1. In2AlGaP3As (No. 6): GFN1-xTB (tight binding) In2Ga2P3As–In2Al2P3As mixing energy (R3m endmembers as reference) -19.32 meV per atom